With r2SCAN+rVV10//rev-vdW-DF2, we obtain for the dissociation of adsorbed SiCl2OH into adsorbed SiCl2 and OH on Si-terminated hexagonal MoSi2(10-11) (remark: not checked against measurements) a ΔE of reaction with adsorbates at infinite separation of -0.16 eV.

Calculations on Cu4Hf3Si2 (space group P-62m) (DFT-r2SCAN optimised crystal structure) with hybrid DFT (HSE06) yield a ρλ along the a axis at constant λ of 27.8 ×10⁻¹⁶ Ω m², a ρ₀λ product along c (constant mean free path approximation) of 26.7 ×10⁻¹⁶ Ω m² and a ρ×λ figure of merit (constant mean free path, from the isotropic average of the conductivity tensor) of 27.5 ×10⁻¹⁶ Ω m².

With ωB97M-V//ωB97X-D3(BJ), we obtain for the reaction SiH2(OH2)(g) + e⁻ → SiH(OH2)⁺(g) + H⁻(g) + e⁻ (remark: not checked against measurements) a thermochemical threshold Eth(0 K) of 8.79 eV.

With B3LYP-D4/C-PCM, we obtain for the second transition state in the aqueous oxidation of the Ge-Sn bond of GeF3-SnH3 (a cluster model of GeSn) by H2O2 (3 further explicit waters, etchant at 1 mol/L, multistep oxidation; at this point: Ge-O forms and Sn-O breaks) a r(Ge–Sn_leaving) of 2.666 Å, a magnitude of the unstable-mode frequency of 50 cm-1, an incipient Ge–O bond length of 2.675 Å and an angle between the forming bond and the leaving-group bond of 76 degrees.

Calculations on the gas-phase reaction Ti(N(CH3)2)4 + SiH(NH2)3 → TiH(N(CH3)2)3 + Si(NH2)3(N(CH3)2) (second reactant: a molecular model of a hydride on nitride; surface modeled: silicon nitride) with transition-state theory with Eckart tunneling on r2SCAN-D4//ωB97X-D3(BJ) (remark: not checked against measurements) yield a log10 k at 100 °C (high-pressure limit, k in cm³ molecule⁻¹ s⁻¹) of -24.7, a log10 k at 200 °C (high-pressure limit, k in cm³ molecule⁻¹ s⁻¹) of -22.9, a log10 k at 300 °C (high-pressure limit, k in cm³ molecule⁻¹ s⁻¹) of -21.7 and a log10 k at 400 °C (high-pressure limit, k in cm³ molecule⁻¹ s⁻¹) of -20.8.

Calculations on the polar dissociation of an isolated As(NH2)3 molecule to As(NH2)2⁺ and NH2⁻ by electron impact with PBE0-D3(BJ)//ωB97X-D3(BJ) (remark: not checked against measurements) yield a thermochemical threshold Eth(0 K) of 8.75 eV.

With r2SCAN-D4//ωB97X-D3(BJ), we obtain for gaseous CH2OMe (name: methoxymethyl radical) an ionization energy (adiabatic) of 7.17 eV.

With transition-state theory on HSE06-D3(BJ)//r2SCAN+rVV10, we obtain for MoO2Cl2 adsorbed on a full inhibitor layer of hexafluoroacetylacetone (enol) (bound by Hhfac + NH2* → C5HO2F6* + NH3; 1.7 per nm²) on amorphous Si3N4 film surface with NH2 and NH site densities of 4.3 and 4.3 nm⁻², respectively (at a gas pressure of 10 Pa, in a 1.16 nm² simulation cell) (remark: not checked against measurements; one patch of a glass that a learned potential made; the slab has a lower form; with estimated vibrations) a log10 of the equilibrium fractional coverage of the molecular (non-dissociated) precursor state at 400 °C, ignoring its reactions of -10.0.

Calculations on O at the coincidence interface of Rh(111) with O-terminated α-quartz SiO2(0001) (one solute atom per 0.81 nm², matched at 13:4 surface cells, rotated by 13.9°, SiO2 strained by -1.5% and -1.5%) with RPBE (remark: not checked against measurements; an idealized interface, with no sites tried inside the SiO2) yield an E_seg,min (from a bulk Rh interstitial site, negative if bound) of -2.05 eV.

Calculations on the reaction AlH(N(CH3)2)2* → Al(N(CH3)2)2* + H* on Al-terminated RuAl(100) with RPBE//rev-vdW-DF2 (remark: this method puts whole depositions too far uphill) yield a ΔE of reaction with adsorbates at infinite separation of 0.86 eV.

Calculations on the reaction Zr-O + H2 → Zr-H + H-O of one molecule with one Zr-O bond in vitreous ZrO2 (single 2.01 Å bond picked for low TS energy, attacked Zr 7-fold coordinated by O, leaving O 2-fold coordinated by Zr, bond angle at that O 150°) with r2SCAN+rVV10 (remark: a learned potential made the glass) yield a zero-point contribution to the precursor-state energy (referenced to the gas-phase molecule and pristine glass) of 0.12 eV.

With ωB97M-V/C-PCM//B3LYP-D4, we obtain for the aqueous cleavage of the Al-O bond of Al(OH)2(H2O)-OAl(OH)2(H2O) (a cluster model of Al2O3) by HBr (3 further explicit waters, etchant at 1 mol/L, its parts already together, an alternative to the lowest path found, a path on which the metal first binds the new group) (remark: this method missed its lab check; the metal has fewer neighbors than in many solids, so may react far more easily than its film; the metal may hold too few waters; ωB97M-V's barriers on metals are below measured ones; forms with a further bridge, which can be much lower, were left out) an overall free-energy barrier ΔG‡ (25 °C, largest climb from the reactants or any earlier minimum) of 46.8 kJ mol⁻¹.

With r2SCAN + T-matrix and Boltzmann transport, we obtain for Li_{In} in zinc-blende indium phosphide (q = -2, defect density 1×10²⁰ cm⁻³, without phonon-carrier scattering) (remark: this method missed its lab check on dopants that give free carriers; the defect's scattering is probably a little low; the change in the bonds probably reaches beyond the atoms calculated) a phonon thermal conductivity degradation (T = 300 K) of 64 % and a Δ(1/κ) at 300 K of 28 m K/kW.

Calculations on the aqueous conversion of [MoOF3(OH)2]²⁻ (octahedral, doublet) to [MoO2F3]²⁻ (trigonal bipyramidal, doublet) (H₂O(l) used to balance the equation) with LC-ωPBE-D3(BJ)/SMD//B3LYP-D4 with no outer waters (remark: not checked against measurements) yield a standard Gibbs energy change at 25 °C of 16.7 kJ mol⁻¹.

Calculations on interstitial H next to interstitial H in Cu2O (space group Pn-3m) (in its lowest form at each charge) with DFT (r2SCAN) (remark: the supercell may bias an open shell's anisotropy; not checked against measurements) yield a lowest (most negative or least positive) strain derivative of the formation energy among defect orientations, (001) biaxial tension, charge state +1, Fermi level at the valence band maximum of -44 meV/%, a largest (most positive) strain derivative of the formation energy among defect orientations, (001) biaxial tension, charge state +1, Fermi level at the valence band maximum of 17 meV/%, a lowest slope of formation energy vs. tensile strain among defect orientations, uniaxial stress along [110], charge +1, Fermi level at the valence band maximum of -15 meV/% and an upper limit over orientations of the formation energy vs. tensile strain slope, uniaxial stress along [110], charge +1, Fermi energy at the valence band edge of 7 meV/%.

With r2SCAN+rVV10, we obtain for the reaction N2H4 → NH2* + NH2* (dissociative adsorption) on clean tungsten (110) surface (1.13 nm² simulation cell) (remark: this method missed its lab check on barriers) an Ea from the adsorbed state of 0.36 eV, an ETS relative to separated reactants of -1.67 eV and an Ea,rev of 2.66 eV.

Calculations on the sublimation 1/2 Ga2(C6H14N3)2(Et)4(s) → GaC10H24N3(g) (molecular crystal, space group P-1, 1 formula unit per primitive cell) with r2SCAN+rVV10//rev-vdW-DF2 (remark: the same calculation in rev-vdW-DF2 missed its lab check on differences between like compounds) yield an E_sub (no ZPE or thermal corrections) of 197.6 kJ mol⁻¹ and an estimated sublimation enthalpy ΔH_sub at 298 K (static ΔE_sub − 2RT) of 192.6 kJ mol⁻¹.

With RPBE + Boltzmann transport, we obtain for ε-cobalt monosilicide (remark: the same calculation in r2SCAN missed its lab check) a λ_mfp at 295 K, from ρλ/ρe-ph of 14.2 nm and a λe (current-weighted, T = 295 K) of 26.2 nm.

Calculations on the reaction [C2H3O2]* + Hf(NMe2)4 → NMe2* + [C2H3O2]Hf(NMe2)3 (Hf(NMe2)4 = tetrakis(dimethylamido)hafnium) at a full inhibitor layer of acetic acid (bound by AcOH + OH* → C2H3O2* + H2O; 3.4 per nm²), less one molecule per cell, on amorphous WO3 slab with a surface OH density of 4.1 per nm², modeling the native oxide on tungsten (1.46 nm² periodic slab model) with optB88-vdW//r2SCAN+rVV10 (remark: not checked against measurements; may be too low, as electrons probably enter the slab's coarsely sampled conduction band; one patch of a glass that a learned potential made) yield a reaction energy before product desorption, relative to the separated reactants of -1.90 eV and a ΔE_rxn (separated reactants → separated products) of -1.07 eV.

Calculations on the gas-phase reaction Al(CH3)3 + Si(OH)(OSiH3)3 → Al(CH3)2(OH) + Si(CH3)(OSiH3)3 (second reactant: a molecular model of a lone silanol; surface modeled: silica) with transition-state theory with Eckart tunneling on PW6B95-D3(BJ)//ωB97X-D3(BJ) (remark: not checked against measurements) yield a log10 k at 100 °C (high-pressure limit, k in cm³ molecule⁻¹ s⁻¹) of -19.2, a log10 k at 200 °C (high-pressure limit, k in cm³ molecule⁻¹ s⁻¹) of -18.6, a log10 k at 300 °C (high-pressure limit, k in cm³ molecule⁻¹ s⁻¹) of -18.2 and a log10 k at 400 °C (high-pressure limit, k in cm³ molecule⁻¹ s⁻¹) of -17.9.

With RPBE at r2SCAN's lattice, we obtain for C on O's site next to interstitial F in α-quartz SiO2 (space group P3221) (charge +1, C1 symmetry, local vibrational mode: the highest of 2, mainly a stretch of F-C) (remark: its lab check passed, but had no case like this) a harmonic frequency ω of 1298 cm-1.

Calculations on an isolated pair of neutral H and Ag atoms (lowest electronic state found, head-on collision, by centre-of-mass energy) with scalar-relativistic MP2 (remark: not checked against measurements) yield a closest-approach distance at 1 eV of 1.109 Å, a closest-approach distance at 3 eV of 1.031 Å, a closest-approach distance at 10 eV of 0.882 Å, a closest-approach distance at 30 eV of 0.704 Å, a closest-approach distance at 100 eV of 0.508 Å and a closest-approach distance at 300 eV of 0.3465 Å.

Calculations on the etch step *CuBr + *Br → CuBr2(g) (the Cu is an adatom, and takes Br from the terrace) on Cu(111) with 4.6×10¹⁴ Br/cm² on its terrace (in-plane supercell area: 0.88 nm2) with rev-vdW-DF2//r2SCAN+rVV10 (remark: not checked against measurements; the saddle may be that of another motion) yield an activation energy of 0.09 eV and a reverse activation energy from the adsorbed products of 0.46 eV.

With ωB97M-V//ωB97X-D3(BJ), we obtain for the gas-phase reaction Si(CH3)3(OCH3) + Si(O)(OSiH3)3 → Si(CH3)3(OCH2) + Si(OH)(OSiH3)3 (second reactant: a molecular model of a non-bridging oxygen, which is an Si-O radical; surface modeled: silica) (remark: not checked against measurements) an enthalpy of reaction at 298 K of -109.7 kJ mol⁻¹, a ΔG_rxn (100 °C, 1 bar) of -110.7 kJ mol⁻¹, a ΔG_rxn (200 °C, 1 bar) of -111.8 kJ mol⁻¹, a ΔG_rxn (300 °C, 1 bar) of -113.3 kJ mol⁻¹ and a ΔG_rxn (400 °C, 1 bar) of -114.9 kJ mol⁻¹.

Calculations on the gas-phase dissociation SiCl2(OtBu)⁺ → SiCl(OtBu) + Cl⁺ with ωB97M-V//ωB97X-D3(BJ) (remark: not checked against measurements) yield a dissociation energy at 0 K of 8.77 eV.

With r2SCAN + transition-state theory, we obtain for an O vacancy in amorphous In-Zn oxide (In:Zn = 1:5) (mean over sites) (remark: a learned potential made the glass; not checked against measurements) a log10 vacancy hopping rate [s⁻¹], lowest-Ea jump, charge +2, 100 °C of 4.5, a log10 vacancy hopping rate [s⁻¹], lowest-Ea jump, charge +2, 250 °C of 6.9 and a log10 vacancy hopping rate [s⁻¹], lowest-Ea jump, charge +2, 400 °C of 8.3.

With DLPNO-CCSD(T)/CBS//B3LYP-D4 plus ωB97M-V/SMD solvation with no outer waters, we obtain for the aqueous ligand exchange [AuBr(H2O)3]²⁺ + Br⁻ → [AuBr2(H2O)2]⁺ + H2O (remark: the same calculation in ωB97M-V/SMD missed its lab check; the method's mean absolute error on like measurements is 9.5 log units) a log10 of the association constant at 25 °C of 28.6.

With a collision-limit estimate on PBE0-D3(BJ) with Lindemann falloff, we obtain for the gas-phase reaction AlH2(EtCp) → AlH(EtCp) + H (remark: not checked against measurements) an upper-limit log10 k (k in s⁻¹) at 300 °C with 100 Pa of N2 as bath gas of -12.2.

Calculations on the bimolecular gas-phase abstraction step SiH3 + WOCl4 → SiH3Cl + WOCl3 with ωB97X-D3(BJ) yield a S(products) − S(reactants) at 298 K and 1 bar of 30.4 J/(mol K) and a ΔZPE_rxn of 7.7 kJ mol⁻¹.

Calculations on one Pt atom on free-standing monolayer 1H-MoS2 with a 21.8° tilt boundary of pentagons and heptagons, with S-S bonds (where it lands) with r2SCAN+rVV10 yield a net atomic charge of Pt from Bader analysis of -0.04 e, a Hirshfeld spin moment of Pt of 0.00 Bohr magnetons, a total spin magnetic moment of 0 Bohr magnetons, a shortest Pt-S distance of 2.27 Å and a shortest Pt-Mo distance of 2.65 Å.

With RPBE//rev-vdW-DF2, we obtain for loss of a C atom from CCN* to the Si-terminated NiSi2(111) surface, leaving CN* + C* an activation energy from the adsorbed reactant of 1.82 eV.

Calculations on interstitial Cu in monoclinic HfO2 (space group P21/c) (net spin 1 μB at charge +2 and 0 μB at charge +1) with DFT (r2SCAN) (remark: one vibration describes it poorly; such barriers missed their lab check, and real ones can be far lower) yield a classical activation energy for electron capture at charge +2, from the CC diagram of 1.64 eV and a Marcus barrier height for electron trapping at the defect with charge +2 of 0.30 eV.